Computed values

Within HSE06 on r²SCAN geometries, a Ga atom (neighbours O at 1.83, 1.89 and 1.93 Å; nearest metal Zn at 2.74 Å; 2.14 Å from the defect) with the most spin in its sphere at an O vacancy holding one H (charge 0; as H on metal; the missing O was bonded to 2 Ga and 1 Zn; nearest metals Zn at 1.7 Å, Ga at 2.1 Å, Ga at 2.1 Å, Ga at 3.4 Å and Zn at 3.4 Å) in amorphous Ga-Zn-O with Ga:Zn = 1:2 (remark: not checked against measurements; a learned potential made the glass; it may ionize in a larger cell; this method's Ga and In couplings were 30 to 70% too small in two measured radicals; the isotropic part lacks core polarization; this form is never the stable one in HSE06) is found to have an isotropic ⁶⁹Ga hyperfine coupling of 3328 MHz, a principal ⁶⁹Ga hyperfine value (smallest in size) of 3252 MHz, a principal ⁶⁹Ga hyperfine value (middle in size) of 3255 MHz and a principal ⁶⁹Ga hyperfine value (largest in size) of 3477 MHz. Within RPBE at r²SCAN's lattice, Ag on Zn's site next to Si on Zn's site in wurtzite ZnO (P63mc) (charge +1, C1 symmetry, local vibrational mode: the highest of 5, mainly a stretch of O-Si) (remark: its lab check passed, but had no case like this) is found to have a harmonic wavenumber of 899 cm-1.